First-principles data

Na$_2$ZnSiSe$_4$ in I-4 by CAM-B3LYP -> calculated band gap 5.90 eV
Rb$_2$SnH$_5$F in I4mm by SOGGA11-X -> calculated band gap 4.45 eV
Zn2PbSe4 in I-4, on the lattice of Zn2SnSe4 by evGW@r2SCAN -> calculated band gap 0.89 eV
AgNbS$_3$ in P2$_1$/m by r2SCAN+rVV10 (remark: doubtful: the gap is so narrow that the bands may be crossed or inverted) -> calculated band gap 0.10 eV
CSe$_2$ in P4$_2$/mnm, at 1 GPa by HSE06+D3 -> calculated band gap 2.79 eV
In$_5$AlP$_5$As in P3m1, on the lattice of In5AlP5Sb by evGW0@PBEsol -> calculated band gap 0.80 eV
PtZr$_3$S$_6$Se$_2$ in R-3m by LAK -> calculated band gap 0.58 eV
Co2NiAg3 in P3m1 by DFT-r2SCAN -> calculated band gap 0.00 eV
Zn$_6$Te$_5$S in I222 by DFT-HSE06 -> calculated band gap 1.37 eV
GaInAs$_2$ in Pmc2$_1$ by HSE12s -> calculated band gap 0.83 eV [measured: Ga0.5In0.5As (alloy, F-43m): band gap 0.72 eV (polycrystal, 300 K, direct, n = 5e16 to 2.5e18 cm-3, photoconductivity)]
SnGe$_2$S$_3$ in P2$_1$/m by r2SCAN+rVV10 -> calculated band gap 0.23 eV
ZrNi$_6$Zn in P-6m2 by OFR2 -> calculated band gap 0.00 eV
Ga$_5$Al$_3$P$_6$As$_2$ in Cm by B1WC -> calculated band gap 2.23 eV
C$_7$H$_6$N$_2$S$_8$ in C2 by HISS (remark: doubtful: a missing or small moment may come from starting with too little spin, or none) -> calculated band gap 0.00 eV
SnPtS$_2$Te$_2$ in Imm2, -2% uniaxial strain along [010] by DFT-r2SCAN -> calculated band gap 0.00 eV
LaYCu2O4 in P-3m1 by DFT-HSE06 -> calculated band gap 3.94 eV
Ta$_3$NbMo$_2$ in I4/mmm, +1% biaxial strain in the (001) plane, other dimensions held by DFT (LDA) -> calculated band gap 0.00 eV
GdPd$_2$Si$_2$ in I4/mmm, -1.5% uniaxial strain along [001] by PBEsol+SOC -> calculated band gap 0.00 eV
Ge-III by r2SCANh -> calculated band gap 1.11 eV
TiIr$_2$Ga in I4/mmm, -3% uniaxial strain along [001], other dimensions held by DFT-PBEsol -> calculated band gap 0.00 eV
CuNiO$_2$ in I4$_1$22, +2% biaxial strain in the (100) plane by HISS -> calculated band gap 0.00 eV [measured: CuNiO2 (phase not stated): band gap 2.4 eV (sol-gel film, grain size 115 nm)]
SrPtF$_6$ in Fm-3m, +3% biaxial strain in the (001) plane by DFT-HSE06 -> calculated band gap 4.79 eV
Fe$_3$CoAl$_4$ in P4/mmm, at 4 GPa by DFT-PBEsol -> calculated band gap 0.00 eV
Rb$_2$Au$_2$SeS$_5$ in C2 by DFT-r2SCAN -> calculated band gap 2.02 eV